Task: estimate the DFT-r2SCAN result for Sc8CP3S3 (R-3m).
Answer: 3d-projected electron count per Sc site in the occupied bands 1.9, centre of gravity of the occupied Sc 3d states with respect to the Fermi energy -3.02 eV, 2p-projected electron count per C site in the occupied bands 3.5, centre of gravity of the occupied C 2p states with respect to the Fermi energy -2.57 eV, 3p-projected electron count per P site in the occupied bands 4.1 and centre of gravity of the occupied P 3p states with respect to the Fermi energy -3.38 eV